Computed values

revTPSS run on HfSn3O6 [P4/mmm, #123], at 6 GPa finished: theoretical Eg (direct) = 1.747 eV
PET-OMat-S (machine-learned potential) run on In3PAsSb [P3m1, #156] finished: formation enthalpy = -0.2 eV/atom
DFT-PBEsol run on KBaZrNbO6 [F-43m], +0.8% biaxial strain in the (001) plane finished: E_strain = 1.963 meV per atom, average of the two in-plane principal stresses (tension taken as positive) = 3.065 GPa
DFT (LDA) run on WS3 (tungsten trisulfide) [Pm-3m, #221], at 3 GPa finished: V/N = 24 Å3/atom